DFT results

compound, space group, theory, density of states within about 0.4 eV of the Fermi level [states/eV per atom]
Bi1 Lu2 N1, P4/nmm, DFT-r2SCAN, 0.082